- free-standing (101) slab of monoclinic (P21/c) HfO₂ with 8 cation layers, unpassivated: HSE06 on r²SCAN+rVV10 geometries (remark: not checked against measurements) specific surface energy (mean of both faces) 1.70 J/m², energy above the bulk monoclinic (P21/c) polymorph 541.7 meV per cation, absolute vacuum-level difference between the two surfaces 0.01 eV
- amorphous Ga-Zn oxide (Ga:Zn = 5:1), Ga atom (bonded to 4 O; 2.90 Å from the defect) at interstitial H (charge -1; as H on metal; nearest metals Ga at 1.7 Å, Ga at 2.0 Å, Ga at 2.2 Å, Ga at 2.7 Å and Ga at 2.9 Å): LAK on r²SCAN geometries (remark: such values missed their lab check; a learned potential made the glass; usually not the lowest form at this charge) C_Q(⁷¹Ga) -18.2 MHz
- CrB-type niobium monoboride [Cmcm], monocrystalline with (111) top facet, current flow along [101̄], zero surface specularity: r²SCAN + a Boltzmann size-effect model (remark: not checked against measurements; its bulk resistivity comes from a calculation that missed its lab check) film resistivity ρ at t = 5 nm, T = 295 K 22.9 μΩ·cm, film resistivity ρ at t = 10 nm, T = 295 K 17.0 μΩ·cm, film resistivity ρ at t = 20 nm, T = 295 K 13.7 μΩ·cm
- Ru(0001) with one hcp-bound O atom per four top-layer Ru atoms (2×2 periodicity), Cl atom (bonded to Mo, and to 2 Ru of the surface) of intact adsorbed MoCl5, adsorbed at an areal density of 0.99/nm²: RPBE ΔSCF on r²SCAN+rVV10 geometries (remark: its lab check passed, but had no case like this; at best metastable, as a reacted form is lower) binding energy of the Cl 2p3/2 photoemission line (zero at the Fermi level, calibrated using one measured line) 198.77 eV
- Cl/Si(100)-(2×1) (1 ML, one Cl per dimer atom), surface Cl atom (bonded to Si; level with the surface's top heavy atom; one of 8 alike): r²SCAN ΔSCF on r²SCAN+rVV10 geometries Cl 2p3/2 CEBE (vs. vacuum, calibrated to one measured line) 204.56 eV
- reaction H₂SO₄ + SiF₂(OH)(OSiH₃) → SiF₂(OH)(OS(O)₂(OH)) + SiH₃(OH) in aqueous solution, in pure water, 1 M undissociated molecules, continuum solvation only: LC-ωPBE-D3(BJ)/SMD//B3LYP-D4 (remark: checked against only a few measurements) reaction free energy at 25 °C 40.2 kJ mol⁻¹
- a-InGaZnO₄ (low density, 5.53 g/cc), Zn atom (bonded to 4 O; to 5 O without the defect; 3.73 Å from the defect) at an O vacancy holding one H (charge -1; as H on metal; the missing O was bonded to 4 In; nearest metals In at 1.9 Å, In at 2.0 Å, In at 2.5 Å, In at 2.7 Å and Ga at 3.6 Å): HSE06 on r²SCAN geometries (remark: such values missed their lab check; a learned potential made the glass; metals trap two of the electrons, and in HSE06 such forms are almost never as stable as charge +1; includes a lasting rearrangement of the glass) ⁶⁷Zn quadrupole coupling C_Q (eQV_zz/h) 13.5 MHz
- low-k organosilicate glass (SiCOH) with a 1:1 CH3:Si ratio (Si₂₂C₂₂O₃₃H₆₆ supercell), one HCl molecule: r²SCAN+rVV10 (remark: not checked against measurements; the glass is a bond-switching model) energy of solution at the energetically preferred site (w.r.t. the free gas, negative means bound, median of 5 model cells) -0.45 eV, dissolution energy at the most favorable site including zero-point energy (referenced to the free gas, negative for binding, median across 5 cells) -0.40 eV